Simulation summary

| Crystal | Space group | Theory | Result |
|---|---|---|---|
| Cu9Ge | C2 | the RPA on formation and cohesion (on r²SCAN's orbitals) | compound formation energy from RPA total energies -0.02 eV/atom; RPA atomization energy per atom 3.33 eV/atom |
| Tl2Se2O7 | P1 | HSE06 hybrid DFT | calculated band gap 4.38 eV |